Task: estimate the GW (G₀W₀@PBEsol) result for Y2ScInN4 (space group P2/m) (-1.5% biaxial strain in the (010) plane).
Answer: calculated smallest direct gap 1.462 eV

Task: estimate the r2SCAN result for AlN4ScY2 (space group R-3m) ((10-10) biaxial strain, ε∥ = +1.5%, ε⊥ = 0).
Answer: calculated smallest direct gap 1.720 eV